Calculated properties

compound  system  method  remark  result
Mo(cyclo[CCHCHCHCH])Cp adsorbed on Si-terminated tetragonal MoSi2(112)  -  optB88-vdW//rev-vdW-DF2  the same calculation in rev-vdW-DF2 missed its lab check; some starts fell apart, so it may be short-lived  formation energy referenced to solid Mo and gas-phase CH4 and H2 9.78 eV
substitutional N at the O site in amorphous InGaZnO4  at an O site originally bonded to Ga at 1.85 Å, Zn at 2.05 Å, In at 2.16 Å, In at 2.55 Å, Fermi level at the conduction band minimum, against ½N2 and ½O2  HISS  a learned potential made the glass; not checked against measurements, and a related check on crystals missed; one site in one model  energy required to form the defect in charge state +1 6.17 eV; energy required to form the defect in charge state -1 3.66 eV
Ta(N(CH3)2)5(NH2) adsorbed on N-terminated ε-TaN(10-11)  -  RPBE//rev-vdW-DF2  the same calculation in rev-vdW-DF2 missed its lab check; some starts fell apart, so it may be short-lived  formation energy ΔEf with respect to solid tantalum and gaseous CH4, NH3 and H2 12.12 eV
Al(CH3) adsorbate on Mo(111)  -  optB88-vdW//rev-vdW-DF2  the same calculation in rev-vdW-DF2 missed its lab check  formation energy referenced to solid Al and gas-phase CH4 and H2 -1.15 eV
OSiO adsorbed on Si-terminated tetragonal WSi2(112)  -  optB88-vdW//rev-vdW-DF2  the same calculation in rev-vdW-DF2 missed its lab check; the surface itself rearranges  formation energy w.r.t. H2O(g) + SiH4(g) + H2(g) -2.84 eV
cyclo[CCHCHCHCH] adsorbed on Ni/Si-terminated NiSi(111) precovered with 13.0 Si per nm²  1.16 nm² cell  RPBE//rev-vdW-DF2  the same calculation in rev-vdW-DF2 missed its lab check on clean surfaces  ΔEf [CH4(g)/H2(g) reference] 6.92 eV; weakening of adsorption relative to the clean surface (positive if weaker) 0.32 eV
Al(CH3CH(CH2)CH3)(acac) adsorbed on Al/Sc-terminated Al3Sc(111)  acac: acetylacetonate  r2SCAN+rVV10//rev-vdW-DF2  the same calculation in rev-vdW-DF2 missed its lab check  formation energy ΔEf with respect to solid aluminum and gaseous CH4, H2O and H2 5.46 eV
one excess H2O in molecular or dissociated (2 OH) form in a-InGaZnO (In/Ga/Zn = 10/1/1)  at a site beside a void where it rests at charge 0 as two hydroxyls, with O bonded to Zn at 2.11 Å, In at 2.16 Å, In at 2.26 Å, and O bonded to Zn at 2.10 Å, In at 2.14 Å, In at 2.39 Å, Fermi level at the conduction band minimum, against water vapour  HSE06 (relaxed in HSE06)  a learned potential made the glass; not checked against measurements, and a related check on crystals missed; without dispersion; one site in one model  energy required to form the defect in charge state 0 -0.94 eV